Computed values

With optB88-vdW//rev-vdW-DF2, we obtain for the reaction Co(CH2CHCH)(CO)3* → Co(CO)3* + CH2CHCH* on Co/Si-terminated CoSi(100) (remark: this method puts whole depositions too far uphill) a reaction energy relative to isolated adsorbed species, without coadsorbate interactions of -0.93 eV. Calculations on the elementary step Al(CH3)2Cl* + CuI* → Al(CH3)2ClI* + Cu* on Al-terminated θ-CuAl2(001) with optB88-vdW//rev-vdW-DF2 (remark: this method puts whole depositions too far uphill; the surface itself rearranges) yield a reaction energy relative to isolated adsorbed species, without coadsorbate interactions of 0.26 eV. Calculations on the reaction MoO2Cl2* + SiH3* → MoO2Cl* + SiH3Cl* on Si-terminated hexagonal MoSi2(10-11) with optB88-vdW//rev-vdW-DF2 (remark: this method puts whole depositions too far uphill) yield a reaction energy relative to isolated adsorbed species, without coadsorbate interactions of 0.36 eV. Calculations on the elementary step Ta(NH)I* → Ta(HI)N* on the N termination of ε-TaN(10-11) with optB88-vdW//rev-vdW-DF2 (remark: this method puts whole depositions too far uphill) yield a reaction energy relative to isolated adsorbed species, without coadsorbate interactions of 2.09 eV. With RPBE//rev-vdW-DF2, we obtain for the decomposition of surface-bound CH2CHCCH to surface-bound CH2CHCC and hydrogen adatom on Mo(111) (remark: not checked against measurements) a reaction energy relative to isolated adsorbed species, without coadsorbate interactions of -0.50 eV. With rev-vdW-DF2//r2SCAN+rVV10, we obtain for the reaction [C4H10O3P]H* + MoCl5 → [C4H10O3P]MoCl4* + HCl at a full inhibitor layer of butylphosphonic acid (bound by BuPO3H2 + OH* → PC4H10O3* + H2O; 3.3 per nm²) on a-HfO2 (6.7 OH/nm²) (1.19 nm² surface unit cell) (remark: not checked against measurements; one patch of a glass that a learned potential made; the separated products may be too high) a ΔE_rxn (separated reactants → separated products) of 0.65 eV. With r2SCAN+rVV10//rev-vdW-DF2, we obtain for breakdown of Ru(CH3)Cl(CO)3 already adsorbed on ruthenium (0001) into RuCl(CO)3* and CH3* (remark: this method puts whole depositions too far uphill) a reaction energy relative to isolated adsorbed species, without coadsorbate interactions of -0.96 eV. Calculations on the reaction Si-O + H2O → Si-OH + H-O of one molecule with one Si-O bond in borosilicate glass with a 4:15 molar ratio of boron to silicon (model composition Si30B8O72) (site selected as typical, Si–O distance 1.63 Å, first shell of 4 O for the attacked Si and 2 Si for the leaving O, Si–O–Si = 140°) with rev-vdW-DF2 on r2SCAN+rVV10 geometries (remark: the same calculation in r2SCAN+rVV10 missed its lab check on reaction energies; the glass is a bond-switching model) yield an energy of the product minus that of the free molecule plus the empty glass of 0.35 eV. With optB88-vdW//rev-vdW-DF2, we obtain for the reaction NiCl* + H* → Ni* + HCl* on Si-terminated NiSi2(111) (remark: this method puts whole depositions too far uphill) a reaction energy relative to isolated adsorbed species, without coadsorbate interactions of 1.20 eV. With rev-vdW-DF2, we obtain for SiHF2(a) → SiHF(a) + F(a) on the Si-terminated (111) face of CoSi2 (remark: not checked against measurements) a reaction energy relative to isolated adsorbed species, without coadsorbate interactions of 0.27 eV. Calculations on the reaction BuPO3H2 → O2P(OH)Bu* + H* (by O-H scission; BuPO3H2 = butylphosphonic acid) on hydroxylated ZrO2(-111) in the monoclinic phase, with 4.5 bridging OH/nm² (1.33 nm² surface unit cell) with optB88-vdW//r2SCAN+rVV10 (remark: not checked against measurements; the product is barely a minimum) yield a ΔE_rxn (separated reactants → adsorbed products) of -2.44 eV. Calculations on Al–ligand bond scission in Al(CH3CH(CH2)CH3)F* yielding AlF* and CH3CH(CH2)CH3* on the Al/Ni-terminated (110) surface of NiAl with rev-vdW-DF2 (remark: this method puts whole depositions too far uphill) yield a reaction energy relative to isolated adsorbed species, without coadsorbate interactions of 0.74 eV. Calculations on the reaction SiHCl2* → SiHCl* + Cl* on Ir(111) with RPBE//rev-vdW-DF2 (remark: not checked against measurements) yield a reaction energy relative to isolated adsorbed species, without coadsorbate interactions of -0.14 eV. With optB88-vdW//r2SCAN+rVV10, we obtain for the reaction O-[C5H13O2Si]* + MoO2Cl2 → O-MoO2Cl* + [C5H13O2Si]Cl at a full inhibitor layer of trimethoxy(propyl)silane (bound by Si(nPr)(OMe)3 + H* → SiC5H13O2* + CH4O; 1.6 per nm²), less one molecule per cell, on a-Ta2O5 (4.7 OH/nm²) (1.27 nm² surface unit cell) (remark: not checked against measurements; one patch of a glass that a learned potential made; the slab has a lower form) a ΔE_rxn (separated reactants → adsorbed products) of -0.20 eV. Calculations on TaH2(a) → TaH(a) + H(a) on the Si-terminated (10-12) face of TaSi2 with optB88-vdW//rev-vdW-DF2 (remark: this method puts whole depositions too far uphill; the surface itself rearranges) yield a reaction energy relative to isolated adsorbed species, without coadsorbate interactions of 0.24 eV. With rev-vdW-DF2//r2SCAN+rVV10, we obtain for the reaction O-H* + AlMe3 → O-AlMe2* + CH4 (AlMe3 = trimethylaluminium) on TiN(111) with a full monolayer of O at the next-layer N lattice sites and 1/3 ML H bonded to O (0.93 nm² surface unit cell) (remark: not checked against measurements) a ΔE_rxn (separated reactants → adsorbed products) of -2.09 eV, a ΔE_rxn (separated reactants → separated products) of -1.91 eV, a ΔE, separated reactants → separated products, annealed surface of -2.30 eV and a desorption energy of the gaseous by-product of 0.18 eV.